Formula  Symmetry  Case  Theory  Result
La-Cu-Ga compound La2Cu5Ga3  Pm  (100)-oriented surface  r2SCAN  specific surface energy 1.27 J m-2
ZnInAsTe  R3m  -  HSE06+D3  volume per atom 27.5 A^3/atom
Al2SbAs  I-42d  (110) surface, slab: large  the study of adsorption in HSE06 (starting from r²SCAN's structures)  HSE06 adsorption energy of O 0.18 eV; HSE06 adsorption energy of S -0.47 eV; ΔΔE_ads(O − S) from HSE06 hybrid DFT 0.65 eV
Rb2HgSe2  Pbam  -  r²SCAN+rVV10  volume per atom 35.4 A^3/atom